- amorphous InGaZnO4 (cooled at 3 K/ps), Ga atom (bonded to 5 O at 1.88 to 2.08 Å), defect-free, quenched sample 1: DFT-r2SCAN (remark: such values missed their lab check; a learned potential made the glass) ⁷¹Ga quadrupolar coupling constant C_Q -8.8 MHz, quadrupolar asymmetry 0.70